intermetallic MnNiZn<sub>6</sub> (P4/mmm, no. 123) by OFR2 → DOS within ~0.4 eV of E<sub>F</sub> 0.358 states/eV per atom, spin polarization near the Fermi level -6.41 %, maximum site-projected spin moment 3.091 μB
WSnS<sub>3</sub>Se (Pmm2, no. 25) by DFT-HSE06 → DOS within ~0.4 eV of E<sub>F</sub> 0.268 states/eV per atom
NbWS2Se2 (Cm), neutral S-on-Se antisite (site 1 of 4), 24-atom cell by GFN1-xTB (tight binding) → DOS within ~0.4 eV of E<sub>F</sub> 0.617 states/eV per atom
intermetallic TaRhNi<sub>2</sub> (Amm2, no. 38) by AM05 → DOS within ~0.4 eV of E<sub>F</sub> 0.491 states/eV per atom
NbTi<sub>3</sub>Si<sub>3</sub>Ge (Pm, no. 6), neutral Va<sub>Nb</sub>, 32-atom cell by r²SCAN+D3(BJ) (remark: doubtful: the cell, or its vacuum, may be too small for this result) → DOS within ~0.4 eV of E<sub>F</sub> 0.479 states/eV per atom
intermetallic TiCu<sub>3</sub> (Pmmn, no. 59) by DFT-PBEsol → DOS within ~0.4 eV of E<sub>F</sub> 0.581 states/eV per atom
intermetallic Sr<sub>4</sub>Au<sub>3</sub>Bi (I4/mmm, no. 139) by OFR2 → DOS within ~0.4 eV of E<sub>F</sub> 0.508 states/eV per atom
intermetallic Sc<sub>2</sub>HfZn<sub>6</sub> (P6/mmm, no. 191), neutral Sc<sub>Zn</sub>, 27-atom cell by DFT-HSE06 → DOS within ~0.4 eV of E<sub>F</sub> 0.438 states/eV per atom
fluorite-type cobalt disilicide, W<sub>Si</sub>, 1 in 16 by DFT-r2SCAN → DOS within ~0.4 eV of E<sub>F</sub> 0.336 states/eV per atom
Hf2ZrCo2Si3 (Cmcm), neutral Si vacancy (next to 2 Co, 4 Hf and 3 Zr), 48-atom cell by SG4 → DOS within ~0.4 eV of E<sub>F</sub> 0.757 states/eV per atom
zirconium titanium tungsten silicide (ZrTiW<sub>2</sub>Si<sub>8</sub>) (C222, no. 21), neutral Ti<sub>Si</sub> (next to 5 Si, 1 Ti, 3 W and 1 Zr), 24-atom cell by OFR2 → DOS within ~0.4 eV of E<sub>F</sub> 0.343 states/eV per atom
cobalt germanide (Co<sub>5</sub>Ge) (Cmmm, no. 65), neutral O<sub>i</sub>, 36-atom cell by DFT-HSE06 (remark: doubtful: the cells may be in different spin or electronic states, so their differences needn't come from the stated change) → DOS within ~0.4 eV of E<sub>F</sub> 0.253 states/eV per atom, spin polarization near the Fermi level -16.39 %, total magnetic moment per cell 52.4 μB, maximum site-projected spin moment 2.150 μB
yttrium rhodium phosphide (Y<sub>2</sub>Rh<sub>5</sub>P<sub>2</sub>) (P4/mmm, no. 123) by MVS → DOS within ~0.4 eV of E<sub>F</sub> 0.482 states/eV per atom
intermetallic NiRh<sub>2</sub>Al<sub>3</sub> (P-3m1, no. 164), neutral Va<sub>Rh</sub>, 36-atom cell by DFT-r2SCAN → DOS within ~0.4 eV of E<sub>F</sub> 0.449 states/eV per atom
Sc8As3Te3Se (R-3m) by DFT-HSE06 → DOS within ~0.4 eV of E<sub>F</sub> 0.410 states/eV per atom
zirconium tantalum carbide (Zr<sub>4</sub>Ta<sub>2</sub>C<sub>5</sub>) (C2/m, no. 12) by DFT (LDA) → DOS within ~0.4 eV of E<sub>F</sub> 0.296 states/eV per atom
intermetallic Ni<sub>3</sub>CuAl<sub>2</sub> (P4/mmm, no. 123), neutral Ni<sub>Cu</sub>, 24-atom cell by DFT-HSE06 (remark: doubtful: the average over energy may be far from the value at the Fermi level itself, and can even change the other way) → DOS within ~0.4 eV of E<sub>F</sub> 0.330 states/eV per atom
intermetallic SrNiCu<sub>2</sub> (R3m, no. 160), neutral Va<sub>Cu</sub> (site 1 of 2), 32-atom cell by r²SCAN+rVV10 → DOS within ~0.4 eV of E<sub>F</sub> 0.514 states/eV per atom
zirconium indium telluride (ZrInTe) (P4/nmm, no. 129), I<sub>Te</sub>, 1 in 8 by DFT-r2SCAN → DOS within ~0.4 eV of E<sub>F</sub> 0.468 states/eV per atom
intermetallic Nb<sub>3</sub>Ni (Pm-3n, no. 223) by rev-vdW-DF2 → DOS within ~0.4 eV of E<sub>F</sub> 1.158 states/eV per atom
intermetallic MgScPd<sub>4</sub>Ga<sub>2</sub> (R-3m, no. 166), neutral Va<sub>Sc</sub>, 32-atom cell by r²SCAN-L → DOS within ~0.4 eV of E<sub>F</sub> 0.471 states/eV per atom
intermetallic La<sub>2</sub>Ir<sub>3</sub>Ga (R-3m, no. 166), Pd<sub>Ir</sub>, 1 in 12 by HSEsol → DOS within ~0.4 eV of E<sub>F</sub> 0.400 states/eV per atom
intermetallic PtAgCu<sub>5</sub>Al (R3m, no. 160), Li<sub>Ag</sub>, 1 in 4 by DFT-PBEsol → DOS within ~0.4 eV of E<sub>F</sub> 0.351 states/eV per atom
TaV<sub>2</sub> Laves phase (Fd-3m, no. 227) by r²SCAN+rVV10 → DOS within ~0.4 eV of E<sub>F</sub> 1.364 states/eV per atom
intermetallic Ir<sub>6</sub>Rh<sub>6</sub>Ti<sub>3</sub>Al (Fmm2, no. 42) by DFT-r2SCAN → DOS within ~0.4 eV of E<sub>F</sub> 0.782 states/eV per atom, formation energy referenced to the Pmmm phases of Ir<sub>3</sub>Rh<sub>3</sub>Al<sub>2</sub> and Ir<sub>3</sub>Rh<sub>3</sub>Ti<sub>2</sub> -6.182 meV per atom
La<sub>2</sub>Pd<sub>2</sub>SiGe<sub>3</sub> (Amm2, no. 38) by r²SCAN+SOC → DOS within ~0.4 eV of E<sub>F</sub> 0.399 states/eV per atom
Nb4AuSiC2 (P-6m2), P substituting for C, 1 in 8 by AM05 → DOS within ~0.4 eV of E<sub>F</sub> 0.516 states/eV per atom
alpha′-CoFe, vanadium-for-cobalt substitution, 1 in 16 by DFT-PBEsol (remark: doubtful) → DOS within ~0.4 eV of E<sub>F</sub> 0.944 states/eV per atom, spin polarization near the Fermi level -57.41 %, total magnetic moment per cell 66.58 μB, maximum site-projected spin moment 2.691 μB
intermetallic RhPt<sub>3</sub>Pd<sub>3</sub> (R-3, no. 148), neutral Pd<sub>Pt</sub>, 28-atom cell by DFT-PBEsol → DOS within ~0.4 eV of E<sub>F</sub> 1.606 states/eV per atom
intermetallic Mn<sub>2</sub>Fe<sub>5</sub> (P-1, no. 2) by GAM → DOS within ~0.4 eV of E<sub>F</sub> 1.026 states/eV per atom, spin polarization near the Fermi level -69.38 %, maximum site-projected spin moment 3.583 μB
intermetallic TaAu<sub>4</sub> (I4/mmm, no. 139) by DFT-r2SCAN → DOS within ~0.4 eV of E<sub>F</sub> 0.421 states/eV per atom, G<sub>H</sub> 38.34 GPa, Young's modulus E in the Hill approximation 106.9 GPa, elastic stiffness constant C<sub>11</sub> 234.2 GPa, elastic stiffness constant C<sub>12</sub> 119.3 GPa, elastic stiffness constant C<sub>13</sub> 151.7 GPa
intermetallic LaRh<sub>3</sub>Ga<sub>2</sub> (P6/mmm, no. 191), Hg<sub>Ga</sub>, 8.33% Hg by SG4 → DOS within ~0.4 eV of E<sub>F</sub> 0.535 states/eV per atom